{"compound": "NbMo2RuN4", "space_group": "P3m1, no. 156", "system": "neutral point defect V_Ru, 32-atom supercell, elemental reference states", "method": "AM05", "remark": "doubtful: it includes the strain energy of another functional's geometry", "E_f [eV]": -1.81}
{"compound": "Ti4NbN4", "space_group": "I4/m, no. 87", "system": "(100) face, film thickness 13.3 Å", "method": "DFT (PBEsol)", "specific surface energy [J m-2]": 2.52}